r2SCAN shifted to the HSE06 gap run on ZnSeO3 in Pnma finished: direct optical absorption onset E_onset at 1 μm⁻¹ = 5.52 eV, calculated E_onset − Eg = 0.34 eV, direct optical absorption onset E_onset at 10 μm⁻¹ = 5.82 eV, direct contribution to the absorption coefficient at 589 nm = 0.00 per μm, theoretical maximum power conversion efficiency of a 0.5 μm thick solar cell from direct absorption = 0.0 %